Calculations on an In atom (neighbours O at 2.08, 2.09, 2.10 and 2.18 Å; nearest metal Ga at 2.96 Å; 1.67 Å from the defect) with the most spin in its sphere at an O vacancy with one H 4.0 Å away (charge 0; as H on metal; the missing O was bonded to 2 In and 2 Ga; the metals nearest to the vacant site are In at 1.7 Å, Zn at 1.8 Å, Ga at 2.2 Å, Ga at 3.2 Å and Ga at 3.6 Å) in amorphous multicomponent oxide with In, Ga and Zn cations in a mole ratio of 2:3:1 with HSE06 on r2SCAN geometries (remark: not checked against measurements; a learned potential made the glass; it may ionize in a larger cell; this method's Ga and In couplings were 30 to 70% too small in two measured radicals; the isotropic part lacks core polarization; this form is never the stable one in HSE06) yield an isotropic hyperfine parameter a for In-115 of 1828 MHz, a smallest-magnitude principal value of the ¹¹⁵In hyperfine tensor of 1749 MHz, a ¹¹⁵In A-tensor principal value (middle by absolute value) of 1755 MHz and an A_max(¹¹⁵In) (hyperfine principal value of largest magnitude) of 1979 MHz. With HSE06 on r2SCAN geometries, we obtain for the metal with the most spin at an O vacancy (charge +1) in amorphous In-Ga oxide (In:Ga = 1:2) (remark: not checked against measurements; a learned potential made the glass; this method's Ga and In couplings were 30 to 70% too small in two measured radicals; the isotropic part lacks core polarization; such forms are almost never the stable ones; some sites may ionize in a larger cell) an isotropic part of the ¹¹⁵In hyperfine tensor, mean over 7 sites where that is In of 3773 MHz, a ¹¹⁵In isotropic hyperfine parameter a_iso (lower end of the range over 7 sites where that metal is In) of 1784 MHz, an A_iso(¹¹⁵In) (max. of 7 sites where that metal is In) of 6527 MHz, a 1σ spread of ¹¹⁵In A_iso over 7 sites where that metal is In of 1674 MHz, a mean ⁶⁹Ga Fermi-contact hyperfine coupling across 21 sites where that is Ga of 1831 MHz and an isotropic ⁶⁹Ga hyperfine coupling, lowest of 21 sites where that is Ga of 816 MHz. With r2SCAN, we obtain for an In atom (neighbours O at 2.02, 2.10 and 2.30 Å; H at 1.90 Å; nearest metal In at 3.06 Å; 1.77 Å from the defect) at an O vacancy holding one H (charge 0; as H on metal; the missing O was bonded to 3 In; nearest metals In at 1.8 Å, In at 2.3 Å, In at 2.3 Å, Zn at 3.1 Å and In at 3.5 Å) in amorphous indium-zinc oxide (2:1 In:Zn) (remark: not checked against measurements; a learned potential made the glass; it may ionize in a larger cell; this method's Ga and In couplings were 30 to 70% too small in two measured radicals; the isotropic part lacks core polarization; this form is never the stable one in HSE06) an isotropic hyperfine parameter a for In-115 of 787 MHz, a smallest-magnitude principal value of the ¹¹⁵In hyperfine tensor of 724 MHz, a ¹¹⁵In A-tensor principal value (middle by absolute value) of 734 MHz and an A_max(¹¹⁵In) (hyperfine principal value of largest magnitude) of 904 MHz.